Compound & Space group & System & Functional & Result \\
\hline
MgSi2Se5 & C2221 & - & r2SCAN+rVV10 & magnetic moment per atom 0.00 μB/atom \\
Th₂ZnIn & Fm3̄m & - & r²SCAN & volumetric mass density 9.85 g/cm3; decomposition energy ΔEd (compound minus competing phases) 138 meV atom⁻¹; cohesive energy Ec 4.12 eV atom⁻¹; electronic DOS g(EF) 1.03 per eV per atom \\
AlB2-type HfB2 & P6/mmm & start: HSE06 & G₀W₀@HSE06 with spin-orbit coupling & energy margin of the class assignment at the G0W0 level 0.09 eV \\
BaNi₂TiO₆ & C2/m & - & r2SCAN+U & largest site-resolved magnetic moment 1.71 μB; saturation magnetic polarisation Js 0.00 T; spin polarization ratio at the Fermi energy (absolute value) 99 %; energy of the lowest non-ferromagnetic order relative to the ferromagnetic state -40 meV per magnetic atom \\